Within r²SCAN, a (100)-oriented surface of orthorhombic BaLu2O4 (Pnma, No. 62) is found to have a γ_surf of 0.99 J/m2. A (120)-oriented surface of tetragonal HfNb4Sb4 (I4/m, No. 87) was studied in GGA-PBEsol, where its γ_surf equals 1.23 J/m2. Within r2SCAN+rVV10, tetragonal ScSi2Zr2 (P4/mbm, No. 127) is found to have a cell volume per atom of 18.7 Å³/atom. Within evGW0 from r2SCAN, CsHf2(PO4)3 (R-3c) is found to have a smallest direct gap from eigenvalue self-consistent GW0 of 8.98 eV.